Calculated properties

[DFT (LDA)] ordered MoS1.5Se0.5 (No. 156), +1.5% equibiaxial strain in (0001): mean electron effective mass = 0.61 m_e
[DFT-PBEsol] Cs6ZnSnS6 (No. 8): mean electron effective mass = 0.42 m_e
[PBE+D3(BJ)] W3MoSe6Te2 (No. 25), uniaxial strain ∥ [001]: +1% (remark: doubtful: the k-points may have missed a band edge, or a crossing of bands): mean electron effective mass = 0.61 m_e
[DFT-PBEsol] ScTlTe2 (I4/mcm): mean electron effective mass = 0.45 m_e
[GLLB-SC] TiO2 (P3221), -1.6% uniaxial strain along [1-100]: mean electron effective mass = 1.42 m_e; vs lab value: unstrained TiO2 (anatase, I41/amd): electron mass = 1 m_e (single crystal)
[WC] Ba2LaVO6 (No. 12) (remark: doubtful): mean electron effective mass = 0.90 m_e
[revTPSS] β-GeBr4, P = 3 GPa (remark: doubtful): mean electron effective mass = 2.14 m_e
[DFT (LDA)] SnSiO4 (C2), +1.6% uniaxial strain along [010], other dimensions held: mean electron effective mass = 0.75 m_e
[optB88-vdW] brownmillerite Sr2In2O5 (Ima2): mean electron effective mass = 0.30 m_e
[GLLB-SC] rock-salt MgS: mean electron effective mass = 0.39 m_e
[mBJ] GeSc2Se2Te2 (I-4m2), +2% biaxial strain in the (001) plane: mean electron effective mass = 0.60 m_e
[DFT (LDA)] Sn2GeSiO8 (No. 65): mean electron effective mass = 0.23 m_e
[DFT-PBEsol] baddeleyite-type NbNO (P21/c): mean electron effective mass = 0.96 m_e
[rVV10] PbSe, freestanding sheet: mean electron effective mass = 0.13 m_e
[WC] Ga2PAs (P-4m2), on the lattice of Al2PAs: mean electron effective mass = 0.06 m_e
[DFT-PBE] InCu7O4 (No. 10), ε = +3% along [001], all other strain components zero: mean electron effective mass = 0.21 m_e
[PW91] ordered Sc0.5In0.5N (No. 156): mean electron effective mass = 0.21 m_e
[DFT-PBEsol] In2GaSb3N6 (No. 8) (remark: doubtful): mean electron effective mass = 0.79 m_e
[DFT-PBE] Cu2AlGaS4 (No. 82): mean electron effective mass = 0.18 m_e
[GLLB-SC] BaSrMg4Sb4 (No. 164): mean electron effective mass = 0.39 m_e
[DFT-PBEsol] berlinite (AlPO4) (No. 152): mean electron effective mass = 0.51 m_e
[GLLB-SC] gahnite (ZnAl2O4), +1.5% equibiaxial strain in (001): mean electron effective mass = 0.39 m_e
[LAK] MgSO4 (No. 63): mean electron effective mass = 0.48 m_e
[DFT-PBEsol] Sc2AlN3 (No. 164), ε = +2.4% along [0001], all other strain components zero: mean electron effective mass = 0.31 m_e
[GLLB-SC] BaPbTi2O6 (No. 38): mean electron effective mass = 0.94 m_e
[DFT-PBE] ordered In0.5Al0.5Sb (No. 115): mean electron effective mass = 0.04 m_e
[DFT-PBEsol] CuGaSSe (No. 9), P = 4 GPa: mean electron effective mass = 0.10 m_e
[PBEsol+U] Ca2TiSnO6 (No. 99) (remark: doubtful): mean electron effective mass = 0.48 m_e
[rSCAN] BaCl2 (Pnma), -0.75% biaxial strain in the (100) plane: mean electron effective mass = 0.66 m_e
[DFT-PBEsol] cotunnite (PbCl2) (Pnma), +1.5% biaxial strain in the (001) plane (remark: doubtful): mean electron effective mass = 0.84 m_e
[DFT (r2SCAN)] BaSrTiPbO6 (No. 25), +2.4% biaxial strain parallel to (001), zero out-of-plane strain: mean electron effective mass = 0.50 m_e
[GFN1-xTB (tight binding)] TiSi2N4 (No. 6), P = 10 GPa (remark: doubtful: it relaxed to a cell whose proportions differ from the given one's by over 8%): mean electron effective mass = 4.16 m_e